Computed values

We ran r²SCAN+rVV10//rev-vdW-DF2 on the reaction BHOC(CH3)(CHC(CH3)(O))* → BOC(CH3)(CHC(CH3)(O))* + H* on Pt(111) (remark: not checked against measurements) and found that its reaction energy relative to isolated adsorbed species, without coadsorbate interactions is -0.79 eV.
When the etch step (*As)2(*AsBr)GaBr → the surface without it + GaBr(g) (GaBr leaving; once the site has reacted with 1 Br2) on bare GaAs(110) (1.35 nm² cell) is calculated with rev-vdW-DF2//r²SCAN+rVV10 (remark: not checked against measurements), the reaction energy for infinitely separated products is 2.03 eV and the desorption energy of the gas-phase product is 0.94 eV.
We ran rev-vdW-DF2//r²SCAN+rVV10 on the reaction O-H* + Ta(NMe2)5 → O-Ta(NMe2)4* + HNMe2 (first ligand exchange) on amorphous InGaZnO4 with 6.9×10¹⁴ OH/cm² (surface cell area 1.16 nm²) (remark: not checked against measurements; one patch of a glass that a learned potential made; other bonds change too) and found that its reaction energy from separated reactants to separated products is -2.26 eV, its reaction energy from separated reactants to adsorbed products, before desorption is -2.70 eV and its desorption energy of the gaseous product is 0.44 eV.
We ran RPBE//r²SCAN+rVV10 on the reaction O-H* + (O)2Zr(NMe2)2* → (O)3Zr(NMe2)* + HNMe2 (later ligand exchange; following O-H* + Zr(NMe2)4 → O-Zr(NMe2)3* + HNMe2 and then O-H* + O-Zr(NMe2)3* → (O)2Zr(NMe2)2* + HNMe2; the grafted Zr is bonded to two O and one OH of the surface) on hydroxylated α-Al2O3(0001) with 15.3 bridging OH per nm² (1.37 nm² surface cell) (remark: not checked against measurements) and found that its ΔE_rxn (to separated products) is -0.85 eV, its energy change to the adsorbed products, before desorption is -0.89 eV and its desorption energy of the gas-phase product is 0.04 eV.